Relaxed structures from a DFT study of interstitial Ni at the P core of the 30° Shockley partial in InP (F-43m)

They can include metastable forms and reference structures, such as a clean host or a free molecule. Learned potentials proposed many of the starting structures, and made any amorphous part.

The defect in the dipole's cell (In288NiP288, charge -1, net moment 1 μB), relaxed in r2SCAN:
577
Lattice="22.3452 -20.4671 0.9988 21.172 20.4671 -0.9253 0 0 16.707" pbc="T T T"
P 13.012 9.796 -0.401
In 15.44 10.634 -0.269
In 29.918 10.658 -0.335
P 17.899 6.385 -0.224
P 25.149 6.375 -0.189
In 20.317 7.226 -0.187
In 27.556 7.224 -0.249
P 20.292 9.783 -0.2
P 27.523 9.78 -0.249
In 22.706 10.633 -0.195
P 15.472 13.195 -0.242
P 22.713 13.19 -0.153
In 17.897 14.043 -0.162
In 25.122 14.047 -0.19
In 25.221 3.82 -0.131
P 17.968 16.6 -0.066
P 25.161 16.602 -0.103
In 15.75 0.426 0.016
In 22.941 0.414 0.026
In 20.393 17.468 -0.041
P 13.364 -0.446 0.096
In 27.999 -2.98 0.238
In 13.492 -3.004 0.271
P 30.533 -7.229 0.396
P 32.978 -3.741 0.373
In 11.165 -6.472 0.468
In 32.953 -6.321 0.488
P 11.144 -3.946 0.469
P 8.745 -7.27 0.629
In 6.392 -2.988 0.756
In 35.419 -2.928 0.857
P 6.477 -0.428 0.926
In 4.125 0.453 0.993
P 42.952 -0.441 1.125
In 40.563 0.424 1.184
P 35.62 -0.397 1.29
P 4.42 3 1.259
In 6.873 3.827 1.331
P 6.929 6.39 1.435
In 35.93 3.883 1.527
P 35.976 6.433 1.565
In 9.369 7.205 1.618
P 11.887 2.935 1.738
P 33.524 3.126 1.696
In 31.151 7.292 1.709
P 31.134 9.837 1.737
In 11.799 10.675 1.669
In 14.295 3.826 1.85
P 14.248 6.386 1.767
P 28.767 6.388 1.833
P 16.66 9.788 1.829
In 26.316 10.626 1.846
P 9.868 -0.611 1.9
In 28.83 3.828 1.893
P 21.527 6.374 1.908
In 16.672 7.229 1.854
In 23.939 7.222 1.899
P 23.907 9.777 1.891
In 19.081 10.634 1.886
P 19.101 13.193 1.928
P 26.307 13.179 1.887
In 21.517 14.048 1.944
P 31.265 -0.455 1.982
P 19.182 2.974 1.955
P 26.431 2.97 1.961
In 21.595 3.818 1.971
P 21.58 16.606 2.04
In 23.996 17.474 2.009
P 24.178 -0.443 2.11
In 19.315 0.421 2.118
In 26.577 0.415 2.074
P 16.907 -0.426 2.153
In 12.14 0.415 2.19
P 19.532 -17.483 2.308
In 21.94 -16.62 2.264
P 22.011 -14.061 2.345
In 21.998 -6.393 2.341
P 21.931 -3.838 2.262
In 17.077 -2.979 2.288
In 24.344 -2.994 2.272
In 33.509 0.659 2.338
In 17.205 -13.193 2.404
In 24.428 -13.21 2.354
P 24.45 -10.65 2.379
P 17.207 -10.639 2.428
In 19.614 -9.793 2.38
In 26.872 -9.809 2.424
P 19.588 -7.238 2.357
P 26.861 -7.249 2.389
In 14.742 -6.387 2.439
P 14.68 -3.831 2.382
P 29.236 -3.84 2.359
In 31.655 -2.952 2.398
In 29.283 -6.397 2.464
P 31.733 -10.684 2.567
In 12.372 -9.794 2.559
P 12.343 -7.242 2.585
P 34.167 -7.216 2.605
In 9.937 -3.047 2.556
In 7.536 -6.437 2.731
In 36.602 -6.398 2.835
P 7.55 -3.898 2.814
P 36.662 -3.839 2.928
In 39.11 -3.01 3.029
In 7.821 0.437 2.973
P 2.999 -0.432 3.105
In 0.607 0.433 3.17
P 39.369 -0.461 3.253
In 36.979 0.37 3.361
P 8.113 2.959 3.431
P 37.103 2.953 3.577
P 10.585 6.319 3.738
In 34.776 7.274 3.664
In 10.577 3.732 3.76
In 32.383 3.988 3.811
P 32.348 6.516 3.8
In 13.003 7.214 3.838
P 13.01 9.789 3.777
In 29.929 10.657 3.841
In 27.56 7.236 3.923
P 27.527 9.79 3.927
In 15.436 10.637 3.907
P 15.461 13.201 3.935
P 15.528 2.969 3.972
P 30.039 2.968 3.968
In 17.951 3.817 4.029
In 25.219 3.821 4.041
P 17.891 6.375 3.955
P 25.155 6.378 3.984
In 20.31 7.222 3.991
P 20.291 9.78 3.976
In 22.705 10.633 3.983
P 22.718 13.192 4.024
In 17.888 14.043 4.018
In 25.129 14.051 3.99
In 30.125 0.388 4.109
P 22.817 2.969 4.065
P 17.952 16.6 4.122
P 25.183 16.611 4.081
In 20.376 17.466 4.137
P 27.736 -0.453 4.198
P 20.571 -0.437 4.19
In 15.663 0.42 4.232
In 22.967 0.416 4.182
P 23.138 -17.474 4.348
In 20.713 -2.989 4.339
In 18.321 -16.631 4.405
In 25.562 -16.616 4.352
P 25.636 -14.056 4.445
In 20.802 -13.211 4.438
P 23.214 -7.244 4.436
In 18.375 -6.392 4.443
P 18.311 -3.839 4.365
P 25.569 -3.848 4.378
In 27.987 -2.995 4.422
P 13.241 -0.436 4.371
P 18.395 -14.068 4.478
In 28.062 -13.211 4.514
P 20.819 -10.651 4.465
P 28.096 -10.646 4.527
In 16.002 -9.795 4.523
In 23.233 -9.802 4.463
P 15.973 -7.244 4.505
In 25.633 -6.404 4.466
P 32.991 -3.729 4.548
In 13.469 -2.986 4.474
P 13.601 -10.649 4.612
In 30.524 -9.797 4.635
P 30.536 -7.223 4.573
In 11.123 -6.373 4.679
In 32.956 -6.313 4.664
P 11.068 -3.8 4.719
P 8.737 -7.262 4.811
In 6.427 -3.004 4.937
In 35.458 -2.971 5.027
P 6.682 -0.443 5.1
In 33.593 0.652 5.136
In 4.264 0.431 5.179
P 42.894 -0.441 5.302
In 40.503 0.427 5.38
P 4.438 2.989 5.437
P 35.836 -0.473 5.492
In 6.875 3.831 5.507
P 6.931 6.392 5.61
In 35.955 3.89 5.679
P 35.983 6.437 5.735
In 9.366 7.209 5.797
In 11.798 10.675 5.845
P 11.836 2.881 5.931
P 33.567 3.102 5.868
P 14.231 6.357 5.949
In 31.144 7.296 5.909
P 31.133 9.837 5.921
In 14.268 3.788 6.033
In 28.818 3.83 6.035
P 28.761 6.389 6.006
In 16.658 7.214 6.03
P 16.652 9.776 6.002
In 26.317 10.623 6.025
P 19.196 2.975 6.127
P 26.422 2.969 6.133
In 21.606 3.821 6.146
P 21.532 6.376 6.083
In 23.943 7.222 6.072
P 23.908 9.777 6.067
In 19.075 10.625 6.062
P 19.099 13.184 6.101
P 26.304 13.176 6.071
In 21.514 14.044 6.118
P 31.469 -0.383 6.186
P 21.574 16.602 6.209
In 23.986 17.477 6.181
P 16.983 -0.44 6.271
P 24.152 -0.447 6.292
In 19.371 0.424 6.263
In 26.541 0.415 6.27
In 21.929 -16.618 6.441
P 21.928 -3.84 6.44
In 17.106 -2.992 6.448
In 24.34 -2.997 6.45
P 19.517 -17.481 6.485
P 22.006 -14.058 6.522
In 24.422 -13.203 6.531
P 19.587 -7.239 6.534
In 21.997 -6.394 6.519
P 14.719 -3.865 6.525
P 29.261 -3.815 6.533
In 17.212 -13.191 6.576
P 17.209 -10.638 6.605
P 24.45 -10.643 6.556
In 19.616 -9.794 6.556
In 26.873 -9.8 6.607
P 26.869 -7.238 6.567
In 14.764 -6.417 6.6
In 29.293 -6.378 6.64
In 31.683 -2.907 6.574
In 12.098 0.388 6.555
P 31.732 -10.682 6.743
In 12.383 -9.838 6.705
P 12.372 -7.295 6.699
P 34.164 -7.217 6.782
In 7.535 -6.449 6.921
In 9.932 -3.11 6.933
In 36.599 -6.402 7.023
P 7.529 -3.905 7.027
P 36.648 -3.845 7.134
In 39.088 -2.994 7.214
P 2.992 -0.428 7.23
In 0.603 0.436 7.303
In 7.673 0.439 7.308
P 39.308 -0.442 7.465
In 36.918 0.453 7.61
P 8.09 2.964 7.613
P 9.934 -0.638 7.776
P 37.1 3.008 7.767
In 34.771 7.258 7.839
P 10.578 6.321 7.914
In 10.564 3.737 7.955
In 32.366 3.898 7.959
P 32.357 6.45 7.967
In 12.998 7.214 8.015
P 13.008 9.789 7.953
In 29.916 10.644 8.023
P 15.56 2.973 8.141
P 30 2.997 8.134
P 17.9 6.387 8.129
In 27.556 7.22 8.104
P 27.52 9.775 8.105
In 15.437 10.629 8.084
P 15.468 13.191 8.111
In 30.176 0.45 8.215
P 22.821 2.968 8.245
In 17.972 3.834 8.198
In 25.225 3.82 8.221
P 25.15 6.375 8.162
In 20.318 7.227 8.166
P 20.29 9.783 8.153
In 22.704 10.631 8.159
P 22.706 13.186 8.203
In 17.893 14.04 8.19
In 25.115 14.04 8.171
P 27.782 -0.436 8.346
P 17.961 16.598 8.286
P 25.138 16.593 8.261
In 20.383 17.468 8.311
P 20.561 -0.434 8.378
In 15.863 0.437 8.371
In 22.958 0.415 8.372
P 23.136 -17.473 8.519
In 25.561 -16.614 8.524
P 18.312 -3.84 8.546
In 20.714 -2.987 8.518
P 13.53 -0.491 8.471
In 18.331 -16.618 8.589
P 25.633 -14.055 8.616
In 20.803 -13.204 8.617
P 20.821 -10.645 8.643
In 23.234 -9.797 8.642
P 23.217 -7.239 8.614
In 18.374 -6.395 8.622
In 25.636 -6.395 8.642
P 25.577 -3.838 8.554
In 13.554 -3.047 8.637
In 27.997 -2.98 8.591
P 18.395 -14.057 8.658
In 28.063 -13.221 8.695
P 28.094 -10.654 8.705
In 15.995 -9.805 8.702
P 15.972 -7.252 8.688
P 32.978 -3.74 8.727
P 13.592 -10.66 8.789
In 30.52 -9.799 8.812
P 30.531 -7.225 8.75
In 11.186 -6.576 8.833
In 32.952 -6.319 8.842
P 11.235 -4.064 8.854
P 8.744 -7.283 8.99
In 6.361 -3.001 9.13
In 35.419 -2.927 9.209
P 6.408 -0.443 9.314
In 4.071 0.463 9.383
P 42.937 -0.441 9.465
In 40.552 0.427 9.53
P 35.621 -0.395 9.641
P 4.411 3.003 9.622
In 6.872 3.815 9.704
P 6.927 6.38 9.796
In 35.929 3.882 9.881
P 35.974 6.432 9.92
P 9.986 -0.654 10.027
P 33.523 3.124 10.05
In 9.363 7.207 9.977
In 11.797 10.675 10.021
P 11.9 2.916 10.077
P 14.25 6.382 10.12
In 31.15 7.28 10.062
P 31.137 9.823 10.091
In 14.309 3.821 10.2
In 28.829 3.823 10.247
P 28.765 6.382 10.187
In 16.674 7.228 10.208
P 16.659 9.787 10.182
P 23.913 9.782 10.244
In 19.079 10.633 10.241
In 26.322 10.632 10.201
P 26.318 13.186 10.242
P 31.263 -0.454 10.336
P 19.199 2.979 10.304
P 26.43 2.968 10.315
In 21.608 3.826 10.322
P 21.535 6.381 10.26
In 23.945 7.227 10.251
P 19.095 13.19 10.281
In 21.51 14.045 10.3
In 26.577 0.414 10.429
P 21.561 16.601 10.395
In 23.972 17.471 10.371
P 17 -0.434 10.495
P 24.177 -0.441 10.467
In 12.263 0.397 10.48
In 19.383 0.429 10.469
In 21.933 -16.616 10.618
P 21.932 -3.836 10.618
In 17.122 -2.988 10.637
In 24.344 -2.992 10.626
P 19.526 -17.481 10.662
P 22.006 -14.058 10.699
In 24.423 -13.207 10.708
P 24.446 -10.648 10.733
In 19.613 -9.793 10.734
P 19.587 -7.238 10.713
P 26.858 -7.247 10.745
In 21.998 -6.392 10.696
P 14.739 -3.867 10.735
P 29.233 -3.838 10.714
In 33.509 0.658 10.693
In 17.203 -13.194 10.758
P 17.206 -10.64 10.785
In 26.869 -9.807 10.784
In 14.77 -6.42 10.788
In 29.28 -6.395 10.819
In 31.654 -2.951 10.752
P 31.73 -10.683 10.92
In 12.393 -9.862 10.906
P 12.392 -7.327 10.924
In 9.993 -3.123 10.86
P 34.165 -7.217 10.958
In 7.548 -6.423 11.093
In 36.6 -6.398 11.187
P 7.572 -3.874 11.17
P 36.659 -3.84 11.281
In 7.839 0.382 11.293
In 39.106 -3.009 11.382
P 2.932 -0.437 11.463
In 0.557 0.439 11.522
P 39.366 -0.46 11.604
In 36.977 0.371 11.714
P 8.152 2.912 11.77
P 37.099 2.955 11.934
In 34.779 7.266 12.027
In 10.608 3.729 12.11
P 10.59 6.317 12.082
P 13.011 9.793 12.128
In 32.382 3.985 12.166
P 32.349 6.512 12.156
In 13.006 7.219 12.188
In 29.929 10.653 12.192
P 15.554 2.979 12.319
P 30.038 2.966 12.323
P 17.902 6.384 12.307
P 25.155 6.378 12.338
In 20.319 7.228 12.344
In 27.56 7.234 12.277
P 20.295 9.785 12.329
P 27.528 9.788 12.28
In 15.437 10.64 12.26
In 22.709 10.636 12.336
P 15.46 13.203 12.288
In 25.131 14.054 12.343
P 22.818 2.971 12.421
In 17.971 3.827 12.377
In 25.22 3.822 12.396
P 22.72 13.194 12.376
In 17.886 14.044 12.373
P 25.184 16.611 12.426
In 15.752 0.43 12.544
In 22.974 0.418 12.547
In 30.124 0.387 12.465
P 17.946 16.6 12.477
In 20.368 17.467 12.495
P 13.367 -0.454 12.623
P 27.734 -0.452 12.555
P 20.579 -0.434 12.568
P 23.127 -17.471 12.703
In 25.552 -16.609 12.713
P 18.321 -3.838 12.734
P 25.566 -3.846 12.735
In 20.721 -2.986 12.701
In 18.317 -16.629 12.76
P 18.391 -14.065 12.835
P 25.631 -14.051 12.799
In 20.799 -13.208 12.793
P 20.815 -10.648 12.822
In 23.23 -9.8 12.819
P 23.21 -7.242 12.793
In 18.379 -6.392 12.804
In 25.63 -6.402 12.822
In 13.501 -3.014 12.8
In 27.985 -2.994 12.777
In 28.062 -13.219 12.876
P 28.096 -10.652 12.881
In 16.003 -9.798 12.885
P 15.979 -7.247 12.875
P 30.536 -7.224 12.926
P 32.991 -3.73 12.901
P 13.606 -10.66 12.986
In 30.523 -9.798 12.99
In 11.161 -6.451 12.988
In 32.955 -6.313 13.017
P 11.135 -3.909 12.986
P 8.749 -7.269 13.16
In 6.421 -2.969 13.293
In 35.458 -2.971 13.382
P 6.611 -0.413 13.431
In 4.215 0.434 13.512
In 33.594 0.652 13.491
P 42.877 -0.44 13.665
In 40.49 0.427 13.739
P 35.838 -0.473 13.847
P 4.436 2.989 13.785
In 6.895 3.786 13.852
In 35.955 3.892 14.04
P 6.939 6.361 13.957
P 35.982 6.44 14.103
In 9.37 7.198 14.148
P 33.567 3.102 14.223
In 11.798 10.674 14.197
P 9.833 -0.612 14.279
P 11.898 2.957 14.264
P 14.253 6.393 14.298
In 31.144 7.299 14.263
P 31.133 9.839 14.275
In 14.311 3.834 14.381
In 28.817 3.832 14.39
P 21.533 6.377 14.438
P 28.761 6.39 14.36
In 16.676 7.234 14.383
In 23.944 7.223 14.427
P 16.662 9.792 14.356
P 23.91 9.778 14.42
In 19.083 10.634 14.416
In 26.319 10.627 14.378
P 26.312 13.179 14.419
P 31.47 -0.383 14.54
P 19.194 2.977 14.484
P 26.421 2.97 14.489
In 21.604 3.822 14.502
P 19.103 13.191 14.454
In 21.518 14.048 14.471
In 23.992 17.477 14.529
P 16.959 -0.43 14.648
In 19.354 0.426 14.634
In 26.54 0.416 14.629
P 21.579 16.604 14.561
P 24.15 -0.445 14.659
In 12.151 0.442 14.686
P 19.512 -17.481 14.839
In 21.923 -16.616 14.797
P 21.927 -3.838 14.804
In 17.097 -2.983 14.808
In 24.339 -2.995 14.809
P 22.004 -14.057 14.876
In 17.21 -13.188 14.936
In 24.42 -13.201 14.886
P 24.45 -10.642 14.909
In 19.614 -9.791 14.916
P 19.584 -7.236 14.898
P 26.87 -7.238 14.92
In 21.995 -6.393 14.878
P 14.707 -3.847 14.893
P 29.261 -3.816 14.887
In 31.684 -2.907 14.928
P 17.206 -10.635 14.97
In 26.874 -9.8 14.959
In 14.757 -6.402 14.96
In 29.294 -6.379 14.995
P 31.733 -10.69 15.095
In 12.382 -9.824 15.073
P 12.367 -7.281 15.07
P 34.164 -7.218 15.135
In 9.945 -3.05 15.113
In 7.541 -6.432 15.265
In 36.598 -6.402 15.378
P 7.552 -3.894 15.356
P 36.648 -3.845 15.489
In 39.088 -2.995 15.571
P 2.98 -0.428 15.582
In 7.827 0.415 15.636
In 0.597 0.437 15.662
P 39.309 -0.443 15.829
In 36.919 0.451 15.968
P 8.117 2.96 15.971
P 37.101 3.006 16.123
In 34.766 7.278 16.203
In 10.583 3.73 16.299
In 32.368 3.903 16.314
P 10.588 6.32 16.265
P 32.357 6.456 16.322
Ni 10.225 -0.59 16.402
In 13.003 7.221 16.366
P 15.547 2.977 16.498
P 30.001 3 16.488
In 30.179 0.453 16.569
P 22.815 2.968 16.602
In 17.962 3.828 16.555
P 20.538 -0.433 16.749
P 27.786 -0.436 16.7
P 23.138 -17.473 16.869
In 18.332 -16.619 16.945
In 25.564 -16.614 16.872
P 18.294 -3.831 16.912
P 25.58 -3.839 16.908
In 20.7 -2.985 16.878
P 18.398 -14.059 17.014
P 25.636 -14.055 16.967
In 20.805 -13.205 16.973
In 28.069 -13.227 17.035
P 20.823 -10.647 16.998
In 23.236 -9.798 16.996
P 23.219 -7.24 16.968
In 18.363 -6.387 16.982
In 25.638 -6.396 16.996
P 28.097 -10.659 17.052
In 15.988 -9.79 17.062
P 15.957 -7.234 17.054
P 13.583 -10.635 17.163
In 30.523 -9.803 17.163
